{"compound": "a-GaZnO (Ga:Zn = 1:2)", "system": "Zn atom (neighbours O at 1.85, 1.87 and 2.05 Å; H at 1.81 Å; nearest metal Zn at 2.91 Å; 1.81 Å from the defect) at interstitial H (charge 0; as H on metal; nearest metals Zn at 1.8 Å, Zn at 1.8 Å, Zn at 2.0 Å, Zn at 2.6 Å and Ga at 2.8 Å)", "method": "HSE06 on r²SCAN geometries", "remark": "a learned potential made the glass; the structure isn't a minimum in HSE06; the isotropic part lacks core polarization; this form is never the stable one in HSE06", "isotropic HFCC of ⁶⁷Zn [MHz]": -39.3, "smallest-magnitude principal component of the zinc-67 hyperfine interaction [MHz]": -26.7, "⁶⁷Zn hyperfine tensor eigenvalue of second-largest magnitude [MHz]": -40.2, "largest-magnitude principal component of the zinc-67 hyperfine interaction [MHz]": -51.0}
{"compound": "beta-trisilicon tetranitride", "system": "Pt_Si, charge +1, spin 1/2, about Cs symmetry, nucleus: N with 3 Si at 1.71 to 1.73 Å, 4.39 Å from the atom with the most spin", "method": "HSE06", "principal component of A(¹⁴N) with the smallest absolute value [MHz]": 2.71, "nitrogen-14 hyperfine interaction tensor eigenvalue with the middle absolute value [MHz]": 2.81, "¹⁴N HFC tensor principal value of greatest magnitude [MHz]": 7.33, "part of the ¹⁴N hyperfine constant a_iso due to core-electron spin polarization [MHz]": -1.44}